Computed values

Compound & Symmetry & Theory & Magnetic moment per atom [μB/atom] \\
\hline
YMnSi & Pnma, No. 62 & DFT-r2SCAN & 0.00 \\
Y2MgO & R-3m, No. 166 & DFT-r2SCAN & 0.00 \\